Computed values

- amorphous-phase InGaZnO₄, Ga atom (bonded to 4 O; 3.84 Å from the defect) at interstitial H (charge +1; as a hydroxyl; nearest metals Ga at 2.4 Å, Zn at 2.5 Å, In at 2.7 Å, Ga at 2.8 Å and In at 3.1 Å): LAK on r2SCAN geometries (remark: such values missed their lab check; a learned potential made the glass) ⁷¹Ga NMR quadrupolar coupling parameter C_Q -16.5 MHz